Simulation summary

crystal  case  method  remark  thermochemical threshold energy at 0 K [eV]
the gas-phase dissociative ionization e⁻ + WCl4(NH2) → WCl4 + NH2⁺ + 2 e⁻  -  CCSD(T)//ωB97X-D3(BJ)  not checked against measurements  14.28
gas-phase ion-pair formation e⁻ + P(NMe2)2 → P(NMe2)⁻ + NMe2⁺ (rearranged) + e⁻  -  ωB97M-V//ωB97X-D3(BJ)  not checked against measurements  7.91
gas-phase dissociative ionization e⁻ + Ru(NH2)(hfac)(CO)2 → Ru(NH2)(CO)2 + hfac⁺ (rearranged) + 2 e⁻  hfac: hexafluoroacetylacetonato  PBE0-D3(BJ)//ωB97X-D3(BJ)  not checked against measurements  13.58
gas-phase dissociative ionization e⁻ + GeMe3(NiPr2) → GeMe3 + NiPr2⁺ (rearranged) + 2 e⁻  -  ωB97M-V//ωB97X-D3(BJ)  not checked against measurements  7.73
gas-phase ion-pair formation e⁻ + Y(NMe2)3 → Y(NMe2)2⁺ + NMe2⁻ + e⁻  -  B2GP-PLYP-D3(BJ)//ωB97X-D3(BJ)  not checked against measurements  8.25
gas-phase dissociative ionization e⁻ + SbCl2(OiPr) → SbCl2 + OiPr⁺ (rearranged) + 2 e⁻  -  B2GP-PLYP-D3(BJ)//ωB97X-D3(BJ)  not checked against measurements  8.87
gas-phase ion-pair formation e⁻ + Hf(NMe2)(OEt) → Hf(OEt)⁺ + NMe2⁻ + e⁻  -  CCSD(T)//ωB97X-D3(BJ)  not checked against measurements; spin-contaminated  9.52
gas-phase dissociative ionization e⁻ + InCl2(iPr-amd) → InCl2⁺ + iPr-amd + 2 e⁻  iPr-amd: N,N'-diisopropylacetamidinato  r²SCAN-D4//ωB97X-D3(BJ)  not checked against measurements  11.66
gas-phase dissociative electron attachment e⁻ + Co(CO)2(NO)(NMe3) → Co(CO)(NO)(NMe3)⁻ + CO  -  ωB97M-V//ωB97X-D3(BJ)  not checked against measurements; spin-contaminated  0.64
gas-phase dissociative electron attachment e⁻ + SnCl2(OEt) → SnCl2⁻ + OEt  -  CCSD(T)//ωB97X-D3(BJ)  not checked against measurements; a structure keeps a stray imaginary mode  -0.20
Fe(CO)$_3$(N$_2$)⁻ + CO⁺ ion-pair channel of gas-phase Fe(CO)$_4$(N$_2$) under electron impact  -  PBE0-D3(BJ)//ωB97X-D3(BJ)  not checked against measurements; the double hybrid and the other functionals disagree  13.39
gas-phase ion-pair formation e⁻ + Cr(CO)5(NCMe) → Cr(CO)4(NCMe)⁻ (rearranged) + CO⁺ + e⁻  NCMe: acetonitrile  ωB97M-V//ωB97X-D3(BJ)  not checked against measurements  14.55
gas-phase dissociative ionization e⁻ + WCl5(SMe) → WCl5 + SMe⁺ (rearranged) + 2 e⁻  -  B2GP-PLYP-D3(BJ)//ωB97X-D3(BJ)  not checked against measurements  9.67
the gas-phase dissociative electron attachment e⁻ + NbCl5(NMe3) → NbCl4(NMe3) + Cl⁻  -  r²SCAN-D4//ωB97X-D3(BJ)  not checked against measurements  -0.59
gas-phase ion-pair formation e⁻ + Sn(hmds)(OH) → Sn(OH)⁺ + hmds⁻ + e⁻  hmds: bis(trimethylsilyl)amido  ωB97M-V//ωB97X-D3(BJ)  not checked against measurements  7.60
electron-attachment-induced NiPr$_2$ loss from gas-phase SeCl(NiPr$_2$) giving SeCl⁻  -  B2GP-PLYP-D3(BJ)//ωB97X-D3(BJ)  not checked against measurements  0.00